When tantalum vanadium oxide (TaVO5) [Pmm2, #25] (+3% [010]/[001] shear strain) is calculated with DFT-PBE, the m_e* is 2.39 m_0.
When bismuth oxide (Bi2O3) [P-3m1, #164] is calculated with PBE+D3(BJ), the m_e* is 0.25 m_0.
We ran DFT-PBE on CdSnO3 [Cm] and found that its m_e* is 0.11 m_0.
We ran rSCAN on Ag3SCl [R3, #146] and found that its m_e* is 0.24 m_0.
We ran DFT (LDA) on indium aluminum oxide (InAlO3) [R3, #146] (biaxially strained by +0.75% in the (0001) plane) and found that its m_e* is 0.28 m_0.
We ran PBE+D3(BJ) on CuBiAsCl [R3m, #160] (remark: doubtful) and found that its m_e* is 0.52 m_0.
We ran rVV10 on GeBiSbTe4 [R-3m, #166] and found that its m_e* is 0.13 m_0.
We ran RPBE on potassium zinc phosphide (K4ZnP2) [C222_1, #20] (biaxially strained by +3% in the (001) plane) and found that its m_e* is 0.27 m_0.